Simulation summary

gaseous Ti(C5Me5)(OMe)3 (name: trimethoxo(pentamethylcyclopentadienyl)titanium) was studied in ωB97M-V without VV10//ωB97X-D3(BJ), where its molecular dipole moment equals 1.53 D.